Calculated properties

Task: estimate the LDA result for Pd<sub>2</sub>Ge (P6<sub>3</sub>/mmc) (at a pressure of 6 GPa).
Answer: density of states within about 0.2 eV of the Fermi level 0.500 states/eV per atom